Simulation summary

According to MACE-MPA-0 (machine-learned potential), Zr4CN3 (space group Pmmm) has a mean atomic volume of 12.4 Å^3/atom.
According to HSE06, NaCuH₂Se₂ (space group Pccm) has a theoretical smallest direct gap of 2.449 eV.
According to PBE+D3(BJ), the indium gallium selenide In₃GaSe₄ (space group P3m1) (-0.5% biaxial strain in the (11-20) plane) has a mean atomic volume of 28.0 Å^3/atom.
According to PET-OMAD-S (machine-learned potential), intermetallic Li₂AuGa (space group F4̄3m) (at 10 GPa) has a frequency of the lowest Γ-point optical mode (negative values denote imaginary frequencies) of 175.5 cm⁻¹.
At the PBE level, intermetallic RuCoNi₃Al₅ (space group Amm2) (+1.5% uniaxial strain along [010]) shows a net magnetization of 0.08 μB/atom.
At the PBE level, BaSrHfPbO6 (space group Pmm2) shows a ΔE_f of -2.52 eV/atom.
According to PBEsol, a sheet of InS (+2.4% biaxial strain in its plane) has an electron affinity χ of 4.74 eV.
At the PBE level, WSe3 (space group Pm-3m) shows an incompressibility of 76 GPa.
According to rev-vdW-DF2, NbWMo2S8 (space group Pmm2) has a mean atomic volume of 18.1 Å^3/atom.
According to PBEsol, spinel ZnAl₂S₄ (remark: without LO-TO splitting) has a maximum zone-center phonon frequency (no LO-TO splitting) of 443 cm⁻¹.
According to BLYP, Ba₂Zr₂Se₃Te₃ (space group P6̄m2) has a near-Fermi-level density of states (DOS, window half-width ≈ 0.2 eV) of 0.287 states/eV per atom.
According to PBEsol, Ga₂B₂PSb₃ (space group R3m) has a ΔE_f of 0.15 eV/atom.